Simulation summary

optB88-vdW//rev-vdW-DF2 run on IrCl(CO)3(ads) → IrCl(CO)2(ads) + CO(ads) on Zn-covered Ir(111), initial Zn coverage 15.5 atoms nm⁻², 1.03 nm² cell (remark: the same calculation in rev-vdW-DF2 missed its lab check on clean surfaces' barriers; it may split as it lands; the barrier may be too high, as the path starts above the reactants' lowest state; the path may rise further; only an estimate, as no saddle converged; further bonds break past the saddle) finished: activation barrier relative to the adsorbed reactant = 1.31 eV
r2SCAN+rVV10//rev-vdW-DF2 run on chd* → cyclo[CH2CHCHCHCHCH]* + H* on Mo(110) with 3.6 PF3 nm⁻² preadsorbed, 1.12 nm² cell, chd: 1,3-cyclohexadiene (remark: the same calculation in rev-vdW-DF2 missed its lab check on clean surfaces' barriers) finished: activation barrier relative to the adsorbed reactant = 0.15 eV, transition-state destabilisation relative to the clean surface, both energies referenced to the gas (positive = less stable) = -0.09 eV
r2SCAN+rVV10//rev-vdW-DF2 run on cyclo[CCCCHCHCH]* → CCHCHCHCC* on Rh(100) (remark: the same calculation in rev-vdW-DF2 missed its lab check) finished: activation barrier relative to the adsorbed reactant = 0.73 eV
RPBE//rev-vdW-DF2 run on bond cleavage in CH3CH(CH3)OH* to yield CH3C(CH3)OH* and H* on Ru(0001) with an acetylacetonate adlayer of 2.5 ligands nm⁻², 1.59 nm² cell, acac: acetylacetonate (remark: the barrier may be too high, as the path starts above the reactants' lowest state; the reactant is unbound in this method, so this means little) finished: activation barrier relative to the adsorbed reactant = 1.23 eV